r²SCAN run on Co2 Fe6 Hf2 Sn3 Ti3 in R-3m, No. 166 finished: total magnetic moment per atom = 0.00 Bohr magnetons per atom
r2SCAN+rVV10 run on Rb2HgSnTe4 in I-42m finished: total magnetic moment per atom = 0.00 Bohr magnetons per atom
r2SCAN+U run on Ga2 Mn1 O6 Sr1 in I41/a, No. 88 (remark: the magnetic order is undecided) finished: total magnetic moment per atom = 0.30 Bohr magnetons per atom
r2SCAN+U run on Cs1 F1 O5 Tc1 W1 in Imma, No. 74 finished: total magnetic moment per atom = 0.00 Bohr magnetons per atom
GGA-PBEsol run on Mg5Nb3O12 in R3c finished: total magnetic moment per atom = 0.05 Bohr magnetons per atom
r2SCAN+rVV10 run on Ag1 Ga1 I2 Te1 in Cm, No. 8 finished: total magnetic moment per atom = 0.00 Bohr magnetons per atom
r2SCAN+U run on Ag1 Cr1 O4 V1 in Pmma, No. 51 (remark: the magnetic order is undecided) finished: total magnetic moment per atom = 0.57 Bohr magnetons per atom
r2SCAN+rVV10 run on CdGeAs2 in P-4m2 finished: total magnetic moment per atom = 0.00 Bohr magnetons per atom
r²SCAN run on Ga1 O4 Y1 Zn1 in P4122, No. 91 finished: total magnetic moment per atom = 0.00 Bohr magnetons per atom
r²SCAN run on K3BI6 in C2/m finished: total magnetic moment per atom = 0.00 Bohr magnetons per atom
r²SCAN run on In1 Nb3 in Pm-3n, No. 223 finished: total magnetic moment per atom = 0.00 Bohr magnetons per atom
r2SCAN+U run on Mg1 Ni1 O2 in Pnnm, No. 58 finished: total magnetic moment per atom = 0.00 Bohr magnetons per atom